Computed values

At the PBEsol, Reuss's bound at 300 K level, schiavinatoite (NbBO4) shows a bulk modulus in the Reuss approximation at room temperature calculated with the PBEsol functional of 258.2 GPa.